r²SCAN run on Hf2CoNiPt2Si4 (Cm) (remark: doubtful: it includes the strain energy of another functional's geometry) finished: enthalpy of mixing ΔH_mix from the Cm end members Hf2CoNi3Si4 and Hf2CoPt3Si4 = -7.934 meV per atom